amorphous phase of WO3, reaction W-O + NH3 → W-NH2 + H-O of one molecule with one W-O bond, in the final state of the reaction at W in 6-fold O coordination, cleaving a typical 1.93 Å bond to O that linked 2 W at an angle of 109° by r²SCAN+rVV10 (remark: a learned potential made the glass; its cells are open ones, with large voids; the attacked bond doesn't fully break) → Bader charge on the attacked W atom 3.02 e, Bader charge of the leaving oxygen -1.22 e, q_Bader(N of the molecule) -1.20 e, net Bader charge on the transferring H 0.70 e